Simulation summary

## Zn24S23 (Pm), spin polarisation off
r2SCAN results
density: 4.17 g/cm³
cohesive energy: 3.13 eV/atom

## Sc11ThN12 (C2/m)
r2SCAN results
surface energy of the lowest termination of the easiest face: 0.87 J/m²
work function of the lowest termination of the easiest face: 1.61 eV

## stannite Cu2HgGeS4 (I-42m)
HSE06 results
calculated least direct gap: 1.09 eV
lab value: Cu2HgGeS4 (high-temperature orthorhombic, Pmn21): band gap = 1.6 eV

## Sn2GeO6 (Pbcn)
r2SCAN results
density: 6.85 g/cm³
energy above competing phases: 33 meV/atom
cohesive energy: 4.83 eV/atom

## KTl2In3Se6 (C2/m)
r2SCAN+rVV10 results
net moment: 0.00 μB per atom

## Ba2CaLa5Ga12 (R-3m)
r2SCAN+rVV10 results
volume: 27.6 Å³ per atom

## PbZn5BeIn8Se20 (I-4), Ag interstitial
r2SCAN+rVV10 results
remark: may include the filling of a band
binding energy of one added Ag atom: 0.05 eV

## (103) Sc2ZrN surface (Immm)
r2SCAN results
work function: 3.08 eV

## (10-14) Os5Si4 surface (R-3m)
r2SCAN results
surface energy: 1.91 J/m²

## BeScAlO4 (Pnma)
r2SCAN results
net moment: 0.00 μB per atom

## Cr4SeS3 (I4/mmm)
r2SCAN+rVV10 results
largest atomic moment: 3.48 μB
magnetisation: 0.00 T
size of the spin polarisation at Fermi level: 2 %
lead of parallel spins over the best other order: -64 meV per magnetic atom

## Mg2GaPN4 (Pmn2_1)
HSE06 results
calculated least direct gap: 4.05 eV